First-principles data

Compound & Space group & lab value & Functional & Onset of strong absorption (10 per μm) [eV] & Reflectance at 589 nm [%] & Refractive index at 589 nm & Extinction coefficient at 589 nm & Refractive index at 193 nm & Extinction coefficient at 193 nm \\
\hline
ordered PbSe$_{0.5}$Te$_{0.5}$ & I4$_{1}$/amd, #141 & - & v2-sregTM & 1.521 & 61.55 & 6.664 & 3.254 & 1.265 & 1.635 \\
SbSiTe3 & R-3 & - & HSE06+D3(BJ) & 1.596 & 48.09 & 4.842 & 1.784 & 1.359 & 1.898 \\
AlGaInAsSb$_{2}$ & P1, #1 & - & TASK & 2.239 & 34.10 & 3.783 & 0.292 & 1.312 & 2.567 \\
c-BN & - & refractive index = 2.12 (cubic) & DFT (r2SCAN) & 9.539 & 12.32 & 2.082 & 0.000 & 2.308 & 0.000 \\
pyrochlore Lu$_{2}$Ge$_{2}$O$_{7}$ & Fd$\bar{3}$m, #227 & - & HSE03 & 6.280 & 10.89 & 1.985 & 0.000 & 2.454 & 0.205 \\
BiRhS & P2$_{1}$3, #198 & - & mBJ & 1.199 & 51.57 & 3.889 & 2.867 & 1.456 & 1.582 \\
In$_{3}$Os & P4$_{2}$/mnm, #136 & - & TM & 1.012 & 46.30 & 4.691 & 1.599 & 0.928 & 2.499 \\
CdLiAgSiSe$_{2}$S$_{2}$ & P1, #1 & - & DFT (PBEsol) & 2.670 & 24.20 & 2.927 & 0.156 & 2.227 & 1.761 \\
Mg4N2HF & Imma & - & mBJ & 4.851 & 9.064 & 1.861 & 0.000 & 2.138 & 0.760 \\
Sn$_{2}$Pb$_{2}$SeTe$_{2}$S & Pm, #6 & - & DFT (PBEsol) & 0.896 & 65.86 & 4.825 & 4.754 & 1.230 & 1.824 \\
CaSrSb$_{2}$O$_{2}$Se$_{3}$ & Cm, #8 & - & DFT (PBEsol) & 1.375 & 46.07 & 3.996 & 2.163 & 1.750 & 1.740 \\
B$_{4}$As$_{3}$P & P$\bar{4}$3m, #215 & - & GW (G0W0@HSE06) & 4.289 & 25.22 & 3.018 & 0.000 & 4.983 & 2.054 \\